Calculated properties

## bare Ru(0001), surface Ru atom (bonded to H and 9 Ru, and to Si of the adsorbate; 0.1 Å above the adsorbate-free surface's top heavy atom; one of 2 alike) beside the adsorbed product of the step SiH3(NiPr2) → SiH3* + NiPr2*, coverage 0.99 per nm²
PBEsol ΔSCF on r2SCAN+rVV10 geometries results
remark: its lab check passed, but had no case like this; the product may have lower forms
Fermi-referenced Ru 3d5/2 XPS binding energy calibrated to a single measured peak: 279.80 eV
Ru 3d5/2 binding energy shift relative to the substrate peak: -0.20 eV